Simulation summary

Task: estimate the r2SCAN, Reuss's bound at 300 K result for the Y-Ir-Al compound Y2Ir3Al9 (Cmcm).
Answer: Reuss bulk modulus K_R at 300 K (r2SCAN) 134.4 GPa

Task: estimate the DFT (LDA) result for V2BeC2 (P63/mmc).
Answer: density 5.58 g cm⁻³ and electronic density of states at the Fermi level N(E_F) 0.56 per eV per atom

Task: estimate the r2SCAN, from the optical spectrum result for the Li-Mg-Sn compound LiMgSn4 (I4/mcm).
Answer: plasma frequency of the conduction electrons 5.48 eV

Q: What does DFT-r2SCAN give for Rb2NaLu3F12 (rubidium sodium lutetium fluoride) (P21/m) (remark: without LO-TO splitting)?
A: The highest phonon wavenumber at q = 0 (without LO–TO splitting) is 550 cm-1.

Q: What does DFT-HSE06 give for CuCr2O4 (I41/amd)?
A: The E_f is -1.89 eV/atom.
As measured, CuCr2O4 (I41/amd) has a formation enthalpy of -1293.3 kJ/mol, or -1.9149 eV/atom (tetragonal, 298 K).

Task: estimate the r2SCAN+rVV10 result for potassium uranate (I4/mmm).
Answer: magnetization M 0.00 μB/atom

Task: estimate the DFT-r2SCAN result for Li4MgS3 (R-3m).
Answer: E_f -1.53 eV/atom

Q: What does r2SCAN+rVV10 give for La4CuTe8 (lanthanum copper telluride) (Pm)?
A: The magnetization M is 0.00 μB/atom.

Task: estimate the r2SCAN+rVV10 result for KInCl3 (potassium indium chloride) (R-3).
Answer: E_f -1.63 eV/atom

Q: What does PBEsol, quasi-harmonic to first order give for rock-salt ZrN (Fm-3m)?
A: The direction-averaged linear CTE at 300 K from PBEsol is 6.4 ×10⁻⁶ K⁻¹, the average linear thermal expansion coefficient from 300 to 1000 K calculated with PBEsol is 7.6 ×10⁻⁶ K⁻¹, the average Grüneisen parameter at 300 K (PBEsol) is 1.80 and the PBEsol temperature derivative of pressure at constant volume at 300 K is 5.03 MPa/K.
Measurements on ZrN (Fm-3m) find a linear thermal expansion coefficient of 7.24 10⁻⁶/K (fcc).

Task: estimate the r2SCAN+rVV10 result for K2Ga2Sb2O7 (P-3).
Answer: magnetization M 0.00 μB/atom

Task: estimate the r2SCAN+rVV10 result for KLiBeF4 (potassium lithium beryllium fluoride) (P63) (remark: without LO-TO splitting).
Answer: highest phonon wavenumber at q = 0 (without LO–TO splitting) 878 cm-1